Computed values

[r²SCAN] amorphous As17Se78S5 (at.%) (remark: a learned potential made the glass): static dielectric constant = 8.94
[r2SCAN with HSE06's shift] amorphous Ge79Zn11Ba10 oxide (remark: a learned potential made the glass): calculated Tauc gap = 4.34 eV, refractive index at 633 nm = 1.714
[r2SCAN+D3] amorphous Ge5Si11As27Te46.7Se10.3 (at.%) (remark: a learned potential made the glass): formation energy = 0.0254 eV/atom
[r2SCAN with HSE06's shift] amorphous Si46Al37P12Zr5 oxide (remark: a learned potential made the glass): calculated Tauc gap = 6.10 eV, refractive index at 633 nm = 1.528
[r²SCAN] amorphous (TiO2)0.876(Nb2O5)0.073(Ta2O5)0.051 (remark: a learned potential made the glass): static dielectric constant = 31.3
[r2SCAN with HSE06's shift] amorphous Ge40Te37Se23 (at.%) (remark: a learned potential made the glass; this method failed a lab check: Tauc gap, between like materials): calculated Tauc gap = 0.591 eV
[r2SCAN with HSE06's shift] amorphous Si23Te51Se26 (at.%) (remark: a learned potential made the glass; this method failed a lab check: Tauc gap, between like materials): calculated Tauc gap = 1.17 eV
[r2SCAN+rVV10] amorphous (In2O3)0.399(ZnO)0.406(WO3)0.145(Ga2O3)0.051 (remark: a learned potential made the glass): density = 6.563 g/cm³, Young's modulus = 92.4 GPa, mean coordination of the cations = 5.15, mean bond length = 2.073 Å, formation energy = -1.82 eV/atom
[r²SCAN] amorphous (Al2O3)0.384(B2O3)0.205(Na2O)0.196(SiO2)0.214 (remark: a learned potential made the glass): static dielectric constant = 6.32
[r²SCAN] amorphous Zr0.9Ba0.1O0.95N0.633 (remark: a learned potential made the glass): static dielectric constant = 26.7
[r2SCAN with HSE06's shift] amorphous (In2O3)0.6(Al2O3)0.305(WO3)0.095 (remark: a learned potential made the glass): calculated Tauc gap = 3.15 eV, refractive index at 633 nm = 1.994
[r²SCAN] amorphous As33Se53S14 (at.%) (remark: a learned potential made the glass): static dielectric constant = 10.2
[r2SCAN+rVV10] amorphous (Nb2O5)0.561(HfO2)0.374(Ta2O5)0.065 (remark: a learned potential made the glass): density = 5.388 g/cm³, Young's modulus = 83.6 GPa, mean coordination of the cations = 5.77, mean bond length = 1.996 Å, formation energy = -3.03 eV/atom
[r2SCAN+rVV10] amorphous Sn5Se83S12 (at.%) (remark: a learned potential made the glass): density = 4.014 g/cm³, Young's modulus = 11.7 GPa, mean coordination = 2.11, mean bond length = 2.369 Å, formation energy = 0.0592 eV/atom
[r2SCAN+rVV10] non-crystalline ZrYOx (Zr:Y = 88:12) (remark: a learned potential made the glass): density = 5.618 g/cm³, Young's modulus = 145 GPa, mean coordination of the cations = 6.72, mean bond length = 2.162 Å, formation energy = -3.70 eV/atom
[r2SCAN+rVV10] amorphous (SiO2)0.613(CaO)0.183(Li2O)0.075(TiO2)0.129 (remark: a learned potential made the glass): density = 2.576 g/cm³, Young's modulus = 66.9 GPa, mean coordination of the cations = 4.44, mean bond length = 1.884 Å, formation energy = -3.04 eV/atom
[r2SCAN with HSE06's shift] amorphous Ga2O3–In2O3–ZnO (61.6 mol% Ga2O3, 17 mol% In2O3, 21.4 mol% ZnO) (remark: a learned potential made the glass): refractive index at 633 nm = 1.960
[r2SCAN+rVV10] amorphous Hf0.68Zr0.17Al0.1Si0.05O1.418N0.355 (remark: a learned potential made the glass): density = 8.124 g/cm³, Young's modulus = 152 GPa, mean coordination of the cations = 5.96, mean bond length = 2.090 Å, formation energy = -3.19 eV/atom
[r²SCAN] amorphous Hf59Ba28Ge13 oxide (remark: a learned potential made the glass): static dielectric constant = 14.9
[r²SCAN] amorphous Si78N22 (density 2.442 g/cm³) (remark: a learned potential made the glass): static dielectric constant = 14.3
[r2SCAN with HSE06's shift] amorphous Ge5Sb22Te73 (at.%) (remark: a learned potential made the glass; this method failed a lab check: Tauc gap, between like materials): calculated Tauc gap = 0.639 eV
[r²SCAN] amorphous Si0.77Al0.23O0.45N0.957 (remark: a learned potential made the glass): static dielectric constant = 8.24
[r2SCAN with HSE06's shift] amorphous Sn15Ge21Te53S11 (at.%) (remark: a learned potential made the glass): refractive index at 1550 nm = 4.521
[r2SCAN with HSE06's shift] amorphous Ge16Se23S61 (at.%) (remark: a learned potential made the glass; this method failed a lab check: Tauc gap, between like materials): calculated Tauc gap = 2.10 eV
[r2SCAN+rVV10] amorphous Ge15Se85 (at.%) (remark: a learned potential made the glass): density = 4.236 g/cm³, Young's modulus = 14.0 GPa, mean coordination = 2.30, mean bond length = 2.373 Å, formation energy = -0.0452 eV/atom
[r2SCAN with HSE06's shift] amorphous In75Sn13Ga12 oxide (remark: a learned potential made the glass): refractive index at 633 nm = 2.106
[r²SCAN] amorphous (Al2O3)0.515(HfO2)0.288(TiO2)0.197 (remark: a learned potential made the glass): static dielectric constant = 12.9
[a learned potential] amorphous Ga11Ge13.5Sb13Se62.5 (at.%): density = 4.640 g/cm³, number density = 33.81 atoms/nm³, mean coordination = 2.769
[r2SCAN with HSE06's shift] amorphous Ge29S40Te31 (remark: a learned potential made the glass; this method failed a lab check: Tauc gap, between like materials): calculated Tauc gap = 1.08 eV
[r2SCAN+D3] amorphous As30Ge20Te50 (remark: a learned potential made the glass): formation energy = 0.0777 eV/atom
[r²SCAN] amorphous Fe74Co14B12 (at.%) (remark: a learned potential made the glass): density = 7.635 g/cm³, mean coordination = 12.4, mean bond length = 2.513 Å, formation energy = 0.0473 eV/atom
[r2SCAN+rVV10] amorphous Al74La18Hf8 oxide (remark: a learned potential made the glass): density = 4.554 g/cm³, Young's modulus = 130 GPa, mean coordination of the cations = 5.16, mean bond length = 2.023 Å, formation energy = -3.39 eV/atom